β-silicon nitride, P63 starting geometry by GGA-PBE → ΔE (vs. P31c phase) -0.02 meV per atom